hybrid DFT (HSE06) run on Sb2 Se6 Sn3 (space group #162) (remark: doubtful: it includes the strain energy of another functional's geometry) finished: ΔEf = -0.26 eV per atom
DFT (LDA) run on Ag3 Au2 (space group #166) finished: ΔEf = -0.04 eV per atom